DFT-HSE06 run on niobium gallium carbide Nb4GaC3 (space group #194) finished: elastic stiffness c33 = 370.9 GPa, elastic stiffness c44 = 175.7 GPa, νH = 0.230
DFT-HSE06 run on Ba3GeO (space group Pnma) (remark: doubtful: it includes the strain energy of another functional's geometry) finished: ΔEf = -1.39 eV/atom
r2SCAN+SOC run on Ba-Pt-Al compound BaPt2Al2 (space group #129), (100) surface plane, 4.4 Å film finished: surface energy γ = 0.85 J m⁻²
v2-sregTM run on ZnAl2O4 (space group Cmcm) finished: calculated band gap = 3.79 eV
DFT-r2SCAN run on barium magnesium iron hydride BaMg2FeH8 (space group #164), (10-10) surface plane, 3.9 Å film finished: surface energy γ = 0.54 J m⁻²
HSE06+D3(BJ) run on titanium tin tantalum sulfide TiSn2TaS8 (space group #10), nanosheet, 1 layer (remark: doubtful) finished: density of electronic states g(E) within roughly 0.2 eV on either side of the Fermi level = 0.122 states/eV per atom
DFT-HSE06 run on barium lead selenide BaPb4Se5 (space group #71), (010) surface plane, 6.2 Å film finished: calculated band gap = 1.82 eV
DFT-HSE06 run on V-Ni-Ga compound VNiGa (space group #194), (10-10) surface plane, 10.7 Å film (remark: doubtful: it includes the strain energy of another functional's geometry) finished: surface energy γ = 2.15 J m⁻²
AM05 run on Hf2WIrO8 (space group Cmm2), neutral Hf vacancy (site 2 of 2), 24-atom cell finished: density of electronic states g(E) within roughly 0.4 eV on either side of the Fermi level = 0.418 states/eV per atom
DFT-PBEsol run on cesium lithium antimonide CsLi2Sb (space group #59), (100) surface plane, 14.3 Å film finished: surface energy γ = 0.47 J m⁻²
DFT-HSE06 run on bismuth orthotantalate (BiTaO4) (space group #30) finished: calculated widest band gap in the vicinity of the Fermi level = 4.551 eV, calculated energy of the lowest unoccupied state relative to the highest occupied state = 4.551 eV; vs observed: BiTaO4 (phase not stated): band gap 2.7 eV
DFT-PBEsol run on Ba-Ag-Al compound BaAg2Al2 (space group #129) finished: density of electronic states g(E) within roughly 0.2 eV on either side of the Fermi level = 0.685 states/eV per atom, G_Hill = 14.73 GPa, polycrystalline Young's modulus (Hill) = 40.75 GPa, elastic stiffness c11 = 93.09 GPa, elastic stiffness c12 = 27.26 GPa, elastic stiffness c13 = 54.39 GPa
DFT-PBEsol run on Ti-Ga compound TiGa2 (space group #141) finished: ΔEf = -0.51 eV/atom
OFR2 run on Rh3Sn4 (space group R-3m), Cu substituting for Rh (next to 2 Rh and 6 Sn), 1 in 12 (remark: doubtful: it includes the strain energy of another functional's geometry) finished: substitution energy = 0.54 eV
r2SCAN+SOC run on SbP5 (space group P21/m), (001) surface, 10.8 Å film (remark: doubtful: it includes the strain energy of another functional's geometry) finished: surface energy γ = 0.36 J m⁻²
HISS run on AcCFN2 (010) (space group #11), 10.3 Å film finished: calculated minimum direct band gap = 4.929 eV